## InGaZnO4 (amorphous), O atom (neighbours Zn at 1.89 Å (which has 4 O), Zn at 2.03 Å (4 O), Zn at 2.04 Å (3 O), In at 2.45 Å (6 O); 2.59 Å from the defect) at an O vacancy (charge 0; the missing O was bonded to 1 In and 3 Zn; nearest metals Zn at 1.6 Å, Zn at 1.8 Å, In at 1.9 Å, Zn at 2.5 Å and Ga at 3.3 Å)
r²SCAN results
remark: such values missed their lab check; a learned potential made the glass
quadrupole coupling C_Q of ¹⁷O: -2.15 MHz
field-gradient asymmetry η: 0.80